- YAuIn5 in P4/mmm: PET-OMAD-S (machine-learned potential) bulk modulus B0 63 GPa
- NbZr2Zn3 in P4/mmm: OFR2 N(E) within ~0.4 eV of EF 0.687 states/eV per atom